Calculated properties

Q: What does r2SCAN+U+rVV10 give for Na<sub>2</sub>CuMnBr<sub>6</sub> (space group P1, triclinic)?
A: The electron mass (at 14° from [1−10]) is 13 m_e and the electron mass (at 8° from [110]) is 44 m_e.

Task: estimate the r2SCAN+rVV10 result for Ba(C<sub>2</sub>H<sub>2</sub>O<sub>4</sub>)(C<sub>2</sub>O<sub>4</sub>)·2H<sub>2</sub>O (space group C2/c, monoclinic).
Answer: formation energy -1.40 eV/atom

Q: What does r2SCAN meta-GGA give for IrPt<sub>3</sub>Sb<sub>8</sub> (space group R-3, rhombohedral)?
A: The absorption of a small sphere in water (400 to 700 nm) is 8.2 μm²/μm³ and the absorption of a small sphere in water (700 to 1350 nm) is 2.6 μm²/μm³.

Q: What does r2SCAN shifted to the HSE06 gap give for MgInAlS4 (space group Imma)?
A: The refractive index at long wavelengths is 2.36, the electronic permittivity is 5.56, the refractive index at 589 nm is 2.48, the birefringence at long wavelengths is 0.018, the birefringence at 589 nm is 0.032 and the onset of direct absorption at 1 per μm is 2.66 eV.

Task: estimate the r2SCAN meta-GGA result for fergusonite dysprosium niobate.
Answer: field gradient Vzz (Nb) -9.94 ×10²¹ V/m², field gradient's asymmetry (Nb) 0.50, quadrupole coupling size (Nb) 76.9 MHz and highest NQR line (Nb) 12.6 MHz

Q: What does r2SCAN+rVV10 give for CuYSrTe₂S (space group Cmcm)?
A: The hole mass (along a) is 0.28 m_e, the hole mass (along b) is 0.61 m_e and the hole mass (along c) is 2.6 m_e.

Q: What does r2SCAN+rVV10 give for BaRhBiAs (space group P4/nmm)?
A: The field gradient Vzz (Bi) is -93.4 ×10²¹ V/m², the field gradient's asymmetry (Bi) is 0.00, the quadrupole coupling size (Bi) is 953 MHz, the highest NQR line (Bi) is 159 MHz, the field gradient Vzz (As) is -2.82 ×10²¹ V/m² and the field gradient's asymmetry (As) is 0.00.

Task: estimate the r2SCAN+U result for K2VO(P2O7) (space group P4bm).
Answer: bulk modulus 56 GPa

Task: estimate the r2SCAN meta-GGA result for Ta<sub>2</sub>OsB<sub>2</sub> (space group P4/mnc, tetragonal).
Answer: reflectance (450 nm) 47 %, reflectance (550 nm) 51 %, reflectance (633 nm) 50 % and reflectance (650 nm) 51 %

Task: estimate the r2SCAN meta-GGA result for Bi<sub>3</sub>TiO<sub>7</sub> (space group C222<sub>1</sub>, orthorhombic).
Answer: magnetisation 0.028 T and spin polarisation at Fermi level 0.0 %

Q: What does HSE06 hybrid DFT give for CoTi<sub>2</sub>S<sub>4</sub> (space group C2/m, monoclinic)?
A: The hole mass in the heaviest direction is 1.7 m_e, the hole density of states mass is 0.92 m_e and the effective density of valence states at 300 K is 2.2e+19 per cm³.

Task: estimate the HSE06 hybrid DFT result for Ag<sub>6</sub>W<sub>3</sub>O<sub>8</sub>(TeO<sub>3</sub>)<sub>4</sub> (space group C2/c, monoclinic).
Answer: computed band gap 3.89 eV